Simulation summary

compound; symmetry; case; method; result
LaAu2GeSb; P4/nmm; -; r2SCAN; electronic DOS in a window of about ±0.2 eV centered on the Fermi energy 0.308 states/eV per atom
Fe7Al2; P-3m1; under 5 GPa; OFR2; "electronic DOS in a window of about ±0.2 eV centered on the Fermi energy 0.723 states/eV per atom; spin polarisation near the Fermi level -20.28 %; maximum atom-resolved spin moment 2.300 μB"
CaPt3B; P4mm; -; WC; electronic DOS in a window of about ±0.2 eV centered on the Fermi energy 0.337 states/eV per atom
SnGe7C2; I-4m2; -; GFN1-xTB (tight binding); electronic DOS in a window of about ±0.2 eV centered on the Fermi energy 0.216 states/eV per atom
HgSnBi2; I-42d; -; LDA; electronic DOS in a window of about ±0.2 eV centered on the Fermi energy 0.197 states/eV per atom
Co3Ni2Si5; C2/m; using the Co3Pt2Si5 cell parameters; r2SCAN; electronic DOS in a window of about ±0.2 eV centered on the Fermi energy 0.478 states/eV per atom
AuNi2InSn4; P-3m1; +1% (11-20) biaxial strain; HSE12; "electronic DOS in a window of about ±0.2 eV centered on the Fermi energy 0.340 states/eV per atom; strain energy 2.232 meV atom⁻¹; mean in-plane normal stress in the tension-positive convention 1.613 GPa"
Hf3C2; P-3m1; -; HSE06; "electronic DOS in a window of about ±0.2 eV centered on the Fermi energy 0.469 states/eV per atom; C11 363.2 GPa; C12 115.2 GPa; C13 68.47 GPa; C33 292.4 GPa; C44 13.32 GPa"
Ni2Cu3; Immm; +1% (100) biaxial strain; HSE06; "electronic DOS in a window of about ±0.2 eV centered on the Fermi energy 0.305 states/eV per atom; maximum atom-resolved spin moment 0.912 μB"
Ir3Co4Rh; P4mm; under 1.5 GPa; PBEsol; "electronic DOS in a window of about ±0.2 eV centered on the Fermi energy 1.260 states/eV per atom; spin polarisation near the Fermi level -13.65 %; maximum atom-resolved spin moment 1.657 μB"
InAl3N3Sb; Cm; -; HSE12s; electronic DOS in a window of about ±0.2 eV centered on the Fermi energy 0.118 states/eV per atom
Ru2FeNiAl4; P4mm; -; PBEsol; "electronic DOS in a window of about ±0.2 eV centered on the Fermi energy 0.706 states/eV per atom; spin polarisation near the Fermi level -22.07 %; G_VRH 109.2 GPa; Hill Young's modulus EH 276.6 GPa; C11 298.4 GPa; C12 145.9 GPa"